DFT results

- ordered Hf₀.₅Zr₀.₅O₂ (space group Pc, monoclinic), Ga_Hf-Hᵢ pair, polar orthorhombic phase, Hf and Zr in alternate (001) planes, charge 0, atom: O with 1 H at 0.98 Å, 1 Ga at 2.04 Å, 1 Hf at 2.36 Å and 1 Zr at 2.38 Å, 1.0 Å from the defect: r²SCAN ΔSCF (remark: such values missed their lab check) oxygen 1s core-electron binding energy minus its value at the same site in the defect-free lattice 1.86 eV, O 1s XPS chemical shift vs. the mean of all oxygen sites in the defect-free crystal 1.64 eV, initial-state O 1s binding-energy shift with respect to the corresponding site in the pristine crystal 1.33 eV, final-state contribution to the O 1s core-level shift relative to the same site in the perfect crystal 0.53 eV